{"compound": "BaF2", "space_group": "Fm-3m", "system": "C1 fluorite lattice, fully relaxed shear along [11-2] on the (111) plane", "method": "r2SCAN", "remark": "past the first instability in r2SCAN", "min. phonon freq. (28% shear strain, small-supercell q-points, excl. Γ acoustic modes, imaginary if < 0) [THz]": -0.88, "min. phonon freq. (31.5% shear strain, small-supercell q-points, excl. Γ acoustic modes, imaginary if < 0) [THz]": -2.38, "min. phonon freq. (35% shear strain, small-supercell q-points, excl. Γ acoustic modes, imaginary if < 0) [THz]": -3.51}
{"compound": "AsB", "space_group": "F-43m", "system": "sheared along [11-2] on the (111) plane with hydrostatic pressure held at 4 GPa, remaining stresses relaxed, stress and strain referenced to the hydrostatically compressed crystal", "method": "r2SCAN", "min. phonon freq. (35% shear strain, small-supercell q-points, excl. Γ acoustic modes, imaginary if < 0) [THz]": 3.96}
{"compound": "FeAl", "space_group": "Pm-3m", "system": "in tension along [100], other stresses relaxed", "method": "r2SCAN", "remark": "a lower, probably false magnetic state was set aside; run without spin, though a magnetic state lies lower at the highest stress; past the first instability in r2SCAN", "lowest normal-mode frequency of a small supercell at tensile strain ε = 7.5% (centre-of-mass translations omitted, negative for an unstable mode) [THz]": -2.17, "lowest normal-mode frequency of a small supercell at tensile strain ε = 10% (centre-of-mass translations omitted, negative for an unstable mode) [THz]": -3.12, "lowest normal-mode frequency of a small supercell at tensile strain ε = 17.5% (centre-of-mass translations omitted, negative for an unstable mode) [THz]": -4.68}
{"compound": "GaSb", "space_group": "F-43m", "system": "pure shear stress on the (001) plane in the [110] direction", "method": "r2SCAN", "min. phonon freq. (24.5% shear strain, small-supercell q-points, excl. Γ acoustic modes, imaginary if < 0) [THz]": 1.49}
{"compound": "Co", "space_group": "P63/mmc", "system": "in uniaxial strain normal to (0001), lateral lattice held", "method": "PBEsol", "lowest normal-mode frequency of a small supercell at tensile strain ε = 6% (centre-of-mass translations omitted, negative for an unstable mode) [THz]": 2.97, "lowest normal-mode frequency of a small supercell at tensile strain ε = 9% (centre-of-mass translations omitted, negative for an unstable mode) [THz]": 1.77}
{"compound": "Al3Ta", "space_group": "I4/mmm", "system": "tI8 D0₂₂, shear loading on (001) toward [010], all other stresses relaxed", "method": "r2SCAN", "remark": "past the first instability in r2SCAN", "min. phonon freq. (24.5% shear strain, small-supercell q-points, excl. Γ acoustic modes, imaginary if < 0) [THz]": -1.73}
{"compound": "W", "space_group": "Pm-3n", "system": "A15 structure, uniaxial tension along [111], all other stress components relaxed", "method": "r2SCAN", "lowest normal-mode frequency of a small supercell at tensile strain ε = 15% (centre-of-mass translations omitted, negative for an unstable mode) [THz]": 1.68}
{"compound": "CdTe", "space_group": "F-43m", "system": "pure shear stress on the (111) plane in the [-1-12] direction", "method": "r2SCAN", "min. phonon freq. (21% shear strain, small-supercell q-points, excl. Γ acoustic modes, imaginary if < 0) [THz]": 0.75, "min. phonon freq. (24.5% shear strain, small-supercell q-points, excl. Γ acoustic modes, imaginary if < 0) [THz]": 0.68}
{"compound": "Al3Sc", "space_group": "Pm-3m", "system": "L12 structure, in tension along [221], other stresses relaxed", "method": "r2SCAN", "lowest normal-mode frequency of a small supercell at tensile strain ε = 15% (centre-of-mass translations omitted, negative for an unstable mode) [THz]": 0.84}
{"compound": "SeZn", "space_group": "F-43m", "system": "[111] tensile deformation with full transverse and shear relaxation", "method": "r2SCAN", "lowest normal-mode frequency of a small supercell at tensile strain ε = 12.5% (centre-of-mass translations omitted, negative for an unstable mode) [THz]": 1.61}
{"compound": "CuI", "space_group": "F-43m", "system": "in shear on (111) along [1-10], other stresses relaxed", "method": "r2SCAN", "min. phonon freq. (35% shear strain, small-supercell q-points, excl. Γ acoustic modes, imaginary if < 0) [THz]": 0.63}
{"compound": "NZr", "space_group": "Fm-3m", "system": "sheared along [1-10] on the (110) plane with hydrostatic pressure held at 8 GPa, remaining stresses relaxed, stress and strain referenced to the hydrostatically compressed crystal", "method": "r2SCAN", "remark": "past the first instability in r2SCAN", "min. phonon freq. (14% shear strain, small-supercell q-points, excl. Γ acoustic modes, imaginary if < 0) [THz]": -4.13, "min. phonon freq. (17.5% shear strain, small-supercell q-points, excl. Γ acoustic modes, imaginary if < 0) [THz]": -7.38}